First-principles data

r²SCAN+rVV10 with HSE06 band edges run on InGaP2(001) [zincblende (100)] with a MnSe(100) overlayer finished: valence band offset of MnSe with respect to InGaP2 = -0.06 eV, conduction band offset of MnSe with respect to InGaP2 = 0.35 eV
r²SCAN+rVV10 run on AgInS2(103) with a CuAlTe2(103) overlayer (remark: not checked against measurements) finished: valence band offset of CuAlTe2 with respect to AgInS2 = 0.89 eV, conduction band offset of CuAlTe2 with respect to AgInS2 = 1.66 eV
r²SCAN+rVV10 with HSE06 band edges run on F-43m ZnTe(110) on R-3c LaAlO3(11-20) finished: valence band offset of ZnTe with respect to LaAlO3 = 3.06 eV, conduction band offset of ZnTe with respect to LaAlO3 = -0.15 eV
r²SCAN+rVV10 with HSE06 band edges run on CdSnP2(110) with a BeTe(110) overlayer, fit 4 (remark: this method missed its lab check) finished: valence band offset of BeTe with respect to CdSnP2 = -0.14 eV, conduction band offset of BeTe with respect to CdSnP2 = 1.05 eV
HSE run on AlAs(110) with a CuGaSe2(110) overlayer finished: valence band offset of CuGaSe2 with respect to AlAs = 0.15 eV
r²SCAN+rVV10 with HSE06 band edges run on InGaP2(100) [zincblende (110)] with a CaMg2As2(10-11) overlayer finished: valence band offset of CaMg2As2 with respect to InGaP2 = 0.22 eV, conduction band offset of CaMg2As2 with respect to InGaP2 = 0.29 eV
r²SCAN+rVV10 with HSE06 band edges run on R-3m Ca2PI(0001) on P63/mmc WS2(0001) finished: valence band offset of Ca2PI with respect to WS2 = 0.05 eV, conduction band offset of Ca2PI with respect to WS2 = 0.87 eV
r²SCAN+rVV10 with dielectric-dependent hybrid r²SCAN band edges run on CuAlSe2(110) with a BeTe(110) overlayer finished: valence band offset of BeTe with respect to CuAlSe2 = 0.46 eV